monoclinic hafnium(IV) oxide, C atom occupying an O lattice site paired with a W atom occupying a Hf lattice site, charge -2, spin 1, on the O site with 4 Hf at a mean 2.20 Å, about C1 symmetry, nucleus: Hf with 6 O at 2.08 to 2.30 Å and 1 C at 2.10 Å, 3.88 Å from the atom with the most spin | PBEsol on HSE06 geometries | net spin on the atom (in its Voronoi cell): 0.073 electrons
4H-carborundum, Be atom occupying a Si lattice site paired with a Sc atom occupying a Si lattice site, 4H polytype, charge 0, spin 1/2, on the quasi-cubic site of Si and the quasi-cubic site of Si, about C1 symmetry, nucleus: Si with 4 C at 1.85 to 1.90 Å, 4.01 Å from the atom with the most spin, mean of 2 alike | r2SCAN on HSE06 geometries | net spin on the atom (in its Voronoi cell): 0.007 electrons